Calculations on BaMoWO6 [#149] with SOGGA yield a ΔHf of -2.27 eV per atom.
Calculations on La6C2BiSb [#225] with MACE-MPA-0 (machine-learned potential) yield a ΔHf of -0.58 eV per atom.
Calculations on Na2ZnSnS4 [#121] with DFT-HSE06 yield a ΔHf of -0.88 eV per atom.
With DFT-r2SCAN, we obtain for CrPt5 [Cm] (remark: doubtful: it includes the strain energy of another functional's geometry) a ΔHf of -0.11 eV per atom.
With r2SCAN+rVV10, we obtain for Mg2Nb2O7 [#12] a ΔHf of -2.96 eV per atom.
With MACE-MPA-0 (machine-learned potential), we obtain for Mg3Zn9Al2 [Immm] a ΔHf of -0.03 eV per atom.
Calculations on WRu3Si2 [#123] with DFT-PBEsol yield a ΔHf of -0.51 eV per atom.
With DFT-PBEsol, we obtain for Nb3MoAl4 [#107] a ΔHf of -0.17 eV per atom.